First-principles data

Si3GeC4 (P-43m) was studied in B3LYP (remark: doubtful: it includes the strain energy of another functional's geometry), where its ΔH_mix relative to SiC (F-43m) and GeC (F-43m) equals 7.462 meV per atom.